First-principles data

crystal & system & functional & remark & result \\
\hline
unsupported 8-cation-layer Hf0.5Zr0.5O2 (110) slab cleaved from the monoclinic P21/c phase & Hf planes alternating with Zr planes, HF coverage: 3 per 38 Å² cell on each face & r²SCAN+rVV10 & not checked against measurements; sensitive to the arrangement of H & ECoN in cation layer 1 (numbered from the side with the higher vacuum level) 6.5; ECoN in cation layer 2 (numbered from the side with the higher vacuum level) 6.7; ECoN in cation layer 3 (numbered from the side with the higher vacuum level) 6.7; ECoN in cation layer 4 (numbered from the side with the higher vacuum level) 6.7; ECoN in cation layer 5 (numbered from the side with the higher vacuum level) 6.8; ECoN in cation layer 6 (numbered from the side with the higher vacuum level) 6.7 \\
wurtzite GaN (0001) slab model (space group P63mc, 6 cation layers, no substrate) & 2×2 surface unit cell (35 Å²) with 3 each of OH⁻ and H⁺ adsorbed on the positive and negative sides, respectively & r²SCAN+rVV10 & not checked against measurements & effective coordination number CN_eff for cation plane 1, starting from the surface with positive polarization charge 4.5 \\
a free-standing (111) film of 5 cation layers cut from cubic P-43m ZrO2 & at -4.5% biaxial strain, bare, held to its symmetry & r²SCAN+rVV10 & not checked against measurements; keeps its phase only while its symmetry is held & effective coordination number CN_eff for cation plane 1, starting from the surface with positive polarization charge 6.6; effective coordination number CN_eff for cation plane 2, starting from the surface with positive polarization charge 7.2; effective coordination number CN_eff for cation plane 3, starting from the surface with positive polarization charge 7.2; effective coordination number CN_eff for cation plane 4, starting from the surface with positive polarization charge 7.2; effective coordination number CN_eff for cation plane 5, starting from the surface with positive polarization charge 6.7 \\